Simulation summary

* reaction RuCp2* → Ru(Cp)* + (Cp)* on Ru(0001) precovered with 10.1 H per nm², 1.59 nm² cell: rev-vdW-DF2 (remark: the search may have missed a lower arrangement of the layer; DFT didn't follow the whole path) length of the breaking Ru-C bond in the transition state 2.20 Å, ν‡ (magnitude of the imaginary frequency, fixed slab) 45 cm^-1, Bader charge on the adsorbate in the transition state (net) -0.06 e, ZPE correction to the forward barrier -0.12 eV
* initially unpassivated TiN(100) with hydrogen adsorbed to an areal density of 5.6 atoms/nm², removal of one surface atom as TiH(g), 0.71 nm² cell: rev-vdW-DF2//r2SCAN+rVV10 (remark: not checked against measurements; a rebuilt layer, which a real surface needn't reach; an upper bound) removal energy at the easiest site found, with any ligands taken from the surface 7.78 eV
* PhSH adsorbed on hydroxylated α-Al2O3(0001), with 15.3 bridging OH per nm², coverage 0.73 per nm², intact: r2SCAN+rVV10 net Bader charge of the adsorbate 0.03 e, ΔE_vac on adsorption 0.28 eV
* clean (-111)-oriented monoclinic HfO2 surface, C atom (bonded to O and Mo; one of 5 alike) of intact adsorbed Mo(CO)6, coverage 0.76 per nm²: r2SCAN on r2SCAN+rVV10 geometries Bader charge on C in the ground state 0.94 e, Q_Bader of C (final state, incl. core-hole charge) 0.44 e, Bader electrons gained by the adsorbate upon core-hole creation (overestimates the charge transfer) 0.15, initial-state ΔBE(C 1s) range across like atoms (max − min) 0.55 eV
* Ni3Al in Pm-3m, B at a vacancy trap on the Ni sublattice: RPBE on rescaled r2SCAN geometries (remark: not checked against measurements; run without spin, though r2SCAN would give the crystal moments) log₁₀ c_v for 50% B trapping at 100 °C (c_v in vacancies per host atom) -4.8, log₁₀ c_v for 50% B trapping at 400 °C (c_v in vacancies per host atom) -3.2, log₁₀ c_v for 50% B trapping at 800 °C (c_v in vacancies per host atom) -2.5
* gas-phase reaction ZnMe(OSiH3) → Zn(OSiH3) + Me: a collision-limit estimate on CCSD(T)//PBE0-D3(BJ) (remark: not checked against measurements) log10 of the upper limit to the high-pressure-limit rate constant (s⁻¹) at 200 °C -18.9, log10 of the upper limit to the high-pressure-limit rate constant (s⁻¹) at 300 °C -12.5, log10 of the upper limit to the high-pressure-limit rate constant (s⁻¹) at 400 °C -8.0
* isolated neutral Sb–Pt atom pair, lowest electronic state found: scalar-relativistic r2SCAN HOMO eigenvalue at an interatomic distance of 0.4 Å -2.94 eV, HOMO eigenvalue at an interatomic distance of 0.45 Å -5.88 eV, HOMO eigenvalue at an interatomic distance of 0.5 Å -6.72 eV, HOMO eigenvalue at an interatomic distance of 0.6 Å -2.49 eV, HOMO eigenvalue at an interatomic distance of 0.7 Å -3.19 eV, HOMO eigenvalue at an interatomic distance of 0.8 Å -4.09 eV
* diamond cubic Si in Fd-3m, interstitial vanadium (V, which isn't a vacancy), charge 0, spin 5/2, about Td symmetry, nucleus: Si with 4 Si at 2.35 to 2.36 Å, 8.18 Å from the atom with the most spin, mean of 12 alike: DD-PBE0 on HSE06 geometries (remark: the ground state is unsure) atomic spin population (Voronoi partitioning) 0.007 electrons
* a-HfO2/a-SiO2 stack, Si atom (bonded to 3 O at 1.54 to 1.56 Å; 2.2 Å from the defect's centre; 3.6 Å into the amorphous SiO2 from the interface) at an O vacancy (charge +2; 3.1 Å into the amorphous SiO2 from the interface) in a stack: HSE06 ΔSCF (remark: atoms' shifts narrowly missed their lab check; one small model of the interface; includes a wider rearrangement of the stack; the frozen core made Si's shifts 12% too large in test molecules; not converged with the cell's size) defect-induced shift in the Si 2p binding energy of the same atom 2.00 eV
* oxygen vacancy with incorporated nitrogen near the interface between amorphous HfO2 and the amorphous InGaZn4O7 beneath it, 0.9 Å into the amorphous InGaZn4O7 from interface 2: DFT-r2SCAN (remark: one site in one model; a metastable level in HSE06; the glass itself may hold the carrier; the same calculation in HSE06 missed its lab check) defect level (0/-1) above E_V of a-InGaZn4O7 0.79 eV
* attack of HF in water that breaks the Ge-Ge bond of Ge(GeH3)(SiH3)(OH)-GeH3 (a model cluster for SiGe), 3 further explicit waters, etchant at 1 mol/L, direct path with no adduct: ωB97M-V/SMD//B3LYP-D4 (remark: this method missed its lab check; the change with temperature is unreliable; ωB97M-V's barriers for Ge and SiGe are far above those from measured etch rates) Gibbs free energy barrier at 80 °C (largest rise from the reactants or any preceding minimum) 141.1 kJ/mol, log10 of the Eyring rate constant per bond (s⁻¹) at 80 °C and 1 M etchant -8.0
* gas-phase reaction ZnMe(OCH2CF3) → ZnMe + OCH2CF3: CCSD(T)//PBE0-D3(BJ) (remark: not checked against measurements) bond dissociation energy at 298 K (as an enthalpy) 410.1 kJ/mol
* the gas-phase reaction [Zr(OEt)4]2 → 2 Zr(OEt)4: ωB97M-V//PBE0-D3(BJ) (remark: not checked against measurements) dissociation enthalpy ΔH at 298 K 161.1 kJ/mol, Δ_rG (298 K, 1 bar) 87 kJ/mol, Δ_rG (500 K, 1 bar) 38 kJ/mol, Δ_rG (700 K, 1 bar) -9 kJ/mol
* Zn and Ti co-doped wurtzite AlN (4.17% and 4.17% of cation sites, respectively), stress-free, one quasi-random Al44Zn2Ti2N48 cell: r2SCAN+rVV10 mean Z*_⊥(Al), perpendicular to c 2.57 e, mean c-axis Born effective charge of Al 2.72 e, mean Z*_⊥(Zn), perpendicular to c 1.75 e, mean c-axis Born effective charge of Zn 1.90 e, mean Z*_⊥(Ti), perpendicular to c 3.16 e, mean c-axis Born effective charge of Ti 3.79 e
* amorphous SiO2 with 4.1 OH per nm², reaction O-H* + Ru(acac)2(CO)2 → O-Ru(acac)(CO)2* + Hacac (Ru(acac)2(CO)2 = bis(acetylacetonato)dicarbonylruthenium) at a full inhibitor layer of acetic acid (bound by AcOH + OH* → C2H3O2* + H2O; 3.4 per nm²), 1.45 nm² cell: HSE06-D3(BJ)//r2SCAN+rVV10 (remark: not checked against measurements; one patch of a glass that a learned potential made; other bonds change too; the slab has a lower form) ΔE, separated reactants → adsorbed products 0.77 eV, ΔE, separated reactants → separated products 0.73 eV
* hydrogenated amorphous silicon carbonitride (SiCN:H) with 21% H (modelled as Si46N32C26H28), one Ar atom, at one cell's bottleneck, in a ring of 9 Si, 4 C and 5 N atoms, centred 1.34 Å from the nearest atom of the undisturbed glass, closest contact Ar to H 2.05 Å, at the transition state: r2SCAN+rVV10 (remark: the glass is a bond-switching model) largest harmonic wavenumber of the guest species with the host immobilized 270 cm^-1, 2nd highest harmonic eigenfrequency of the guest with the glass immobilised 210 cm^-1
* clean (111) surface of platinum, full inhibitor layer of butanal (bound by butanal → C4H7O* + ½ H2), 1.67 nm² cell, 5.4 molecules per nm²: r2SCAN+rVV10 (remark: this method missed its lab check on layers' densities and losses) mean energy of reaction per molecule -1.27 eV, reaction energy of re-inserting the least stable molecule into the layer -0.96 eV
* N2H4* + F* → NH2NH* + HF* on Ir(111) predosed to 11.6 F per nm², 1.03 nm² cell: RPBE//rev-vdW-DF2 (remark: a lower minimum lies just before the saddle) activation energy E_a (reference: reactants adsorbed separately) 0.70 eV
* C in Fd-3m, Ru on C's site, net spin 0 μB at charge 0 and 1 μB at charge -1: DFT-HSE06 (remark: such values missed their lab check) emission FWHM at 0 K for hole capture in charge state -1 0.26 eV
* gas-phase reaction Al(CH3CH(CH2)CH3)I2 → AlHI2 + CH3C(CH2)CH3: CCSD(T)//PBE0-D3(BJ) (remark: the same calculation in ωB97M-V missed its lab check) Δ_rH(298 K) 113.9 kJ/mol
* dissociative ionization of gaseous ZrCl3(NSi2H6) into ZrCl2(NSi2H6) + Cl⁺ + 2 e⁻ by electron impact: B2GP-PLYP-D3(BJ)//ωB97X-D3(BJ) (remark: not checked against measurements) thermochemical threshold at 0 K 17.95 eV
* Rh monomer on Mo(110): r2SCAN+rVV10 shortest adatom–Mo bond length at the global-minimum site 2.43 Å, adsorption height at the most stable site, measured from the clean surface's topmost atom 1.83 Å, Bader charge in the most favourable adsorption site -0.66 e, adatom local spin magnetic moment, magnitude, by Hirshfeld analysis at the energetically most favourable site 0.00 μ_B
* the gas-phase reaction Sn(SiH3)Cl3 → SnCl3 + SiH3: a collision-limit estimate on ωB97M-V//PBE0-D3(BJ) (remark: not checked against measurements) log10 of the upper limit to the high-pressure-limit rate constant (s⁻¹) at 200 °C -11.4, log10 of the upper limit to the high-pressure-limit rate constant (s⁻¹) at 300 °C -6.2, log10 of the upper limit to the high-pressure-limit rate constant (s⁻¹) at 400 °C -2.5
* InGaZnO4 in P2/m, O_i, Ga and Zn ordered in rows, charge +1, C1 but nearly Cs symmetry, local vibrational mode: the only one, mainly a stretch of O-O: DFT-r2SCAN (remark: its lab check passed, but had no case like this; a nearby empty level may soften the modes too much) Δω_harm (¹⁶O → ¹⁸O at the defect O) -29.6 cm^-1, harmonic ¹⁶O → ¹⁸O isotope shift for an O atom 1.34 Å from the defect O atom -29.2 cm^-1
* splitting of surface-bound H2O into adsorbed OH and one hydrogen adatom on the silicon-terminated (112) face of tetragonal MoSi2 precovered with 14.5 oxygen atoms per square nanometer, 1.24 nm² cell: harmonic transition-state theory on optB88-vdW//rev-vdW-DF2 (remark: the same calculation in rev-vdW-DF2 missed its lab check on clean surfaces' barriers; the surface itself rearranges; the layer has a lower arrangement that the search missed; the barrier may be too high, as the path starts above the reactants' lowest state; the layer rearranges into a higher form than its reference, and a lower one may exist; may include a further rebuilding of the surface) log10 k_fwd (s⁻¹) at 200 °C -1.2, log10 k_fwd (s⁻¹) at 300 °C 1.4, log10 k_fwd (s⁻¹) at 400 °C 3.2
* HfF4 (100), ligand transfer F* + TiCl4 → Cl* + TiFCl3, which hands Cl to a top Hf atom (originally bonded to 6 F), 1.52 nm² cell: rev-vdW-DF2//r2SCAN+rVV10 (remark: r2SCAN+rVV10 missed its lab check on barriers; a higher saddle may lie on the way; a lower path may exist; the saddle may be that of another motion) barrier height measured from the adsorbed state 0.35 eV, relative energy of the transition state, with the separated reactants as zero -0.25 eV, reverse activation barrier relative to the adsorbed products 0.06 eV, effective barrier including desorption, defined as the largest rise from any state to a later state 0.64 eV
* Si(CH3)2(OH)–CH3 + H3O⁺(aq) (Si–C acid hydrolysis, low-k OSG cluster model), 3 further explicit waters, etchant at 1 mol/L, dissociative path: DLPNO-CCSD(T)/CBS//B3LYP-D4 plus ωB97M-V/SMD solvation (remark: this method missed its lab check; the change with temperature is unreliable; probably too high, as the hydronium must stay beside the bond) log10 of the Eyring rate constant per bond (s⁻¹) at 80 °C and 1 M etchant -13.8, log10 of the Eyring rate constant per bond (s⁻¹) at 160 °C and 1 M etchant -10.6
* Re2Al in I4/mmm, off-center O on the Re site: RPBE (remark: not checked against measurements) formation energy above that of the most favorable O site, at the Re-rich extreme where the formation energy of a native defect falls to zero 1.28 eV, formation energy above that of the most favorable O site, at the Al-rich extreme where the formation energy of a native defect falls to zero 0.41 eV, relative formation energy of O (most stable site = 0) at chemical potentials midway between the two limits 0.85 eV
* Pca21-phase Hf0.5Zr0.5O2 with germanium on 3.12% of its cation sites and charge-uncompensated vacancies on 3.12% of its O sites, stress-free, one quasi-random Zr16Hf15GeO62 cell: DFT-r2SCAN (remark: not checked against measurements) theoretical energy band gap (counting any defect levels) 2.2 eV
* clean α-MoO3(010) surface, ligand transfer O* + SiF4 → O-SiF3* + F*, which hands F to a top Mo atom (originally bonded to 6 O), 1.29 nm² cell: RPBE//r2SCAN+rVV10 (remark: not checked against measurements; the slab may be too thin) pre-reaction adsorption energy, negative for a bound state 0.30 eV, product energy with respect to the separated reactants 1.52 eV
* CH3C(C)CH* → CH3CC* + CH* on the Al-terminated γ-TiAl (110) surface: RPBE//rev-vdW-DF2 E_TS − E_IS, with the adsorbed reactant as initial state 0.76 eV
* pristine (100) facet of Cu, ordered monolayer of the thiol C6H6S (R-SH → RS* + ½ H2, R = phenyl), 4.51 molecules per nm², 2 per cell: rev-vdW-DF2 (remark: this kind of calculation missed its lab check; without the metal adatoms that real thiolates bind; such changes were mostly too negative) coating-induced work function change -1.52 eV